Crystal & Theory & Remark & d$_{TS}$(Si-H), breaking bond [angstrom] & Transition-state imaginary-mode wavenumber with immobile slab atoms, sign dropped [cm^-1] & net Bader charge on the adsorbate in the activated complex [e] & ΔE$_{ZPE}$‡ for the forward reaction [eV] \\
\hline
SiH* dissociation to H* and Si* on the Ru(10-11) surface & rev-vdW-DF2 & the saddle is mainly another motion than the bond's breaking & 1.56 & 644 & 0.32 & -0.05 \\